DFT results

With PBEsol ΔSCF on r2SCAN+rVV10 geometries, we obtain for a surface Zn atom (bonded to 3 O, and to C of the adsorbate; 0.3 Å above the adsorbate-free surface's top heavy atom) beside the adsorbed product of the step AlMe2(OiPr) → AlMe(OiPr)* + Me* on bare wurtzite ZnO(10-10) (coverage 0.75 per nm²) (remark: its lab check passed, but had no case like this; the product may have lower forms) a Zn 2p3/2 core-level shift with respect to the substrate line of -0.04 eV.